Simulation summary

* Sr6PbZr(BO3)6 (space group R-3), (02-21) surface: DD-RSH-CAM, as a correction to r2SCAN+rVV10 (remark: about 1.7 eV less on a face of like energy) depth of the valence band maximum below the vacuum level from DD-RSH-CAM 6.57 eV, E_vac − E_CBM (DD-RSH-CAM) -0.07 eV
* (10-10) Al2Cs3H3F6 surface (space group P63/m): DD-RSH-CAM, as a correction to r2SCAN+rVV10 depth of the valence band maximum below the vacuum level from DD-RSH-CAM 7.48 eV, E_vac − E_CBM (DD-RSH-CAM) -0.45 eV